Calculated properties

[PBE] Al5GaP6 (space group P31m, no. 157), (0001) in-plane biaxial strain of -0.8%: frequency of the lowest Γ-point optical mode (negative values denote imaginary frequencies) = 97.03 cm^-1
[PET-OMat-S (machine-learned potential)] Co7PdSi4 (space group Pmm2, no. 25): frequency of the lowest Γ-point optical mode (negative values denote imaginary frequencies) = -122.8 cm^-1
[GFN1-xTB (tight binding)] hexagonal diamond Si (space group P63/mmc): frequency of the lowest Γ-point optical mode (negative values denote imaginary frequencies) = 89.94 cm^-1
[MACE-MPA-0+D3(BJ) (machine-learned potential)] Ba2BiO6Ta (space group P21/c, no. 14): frequency of the lowest Γ-point optical mode (negative values denote imaginary frequencies) = -185.5 cm^-1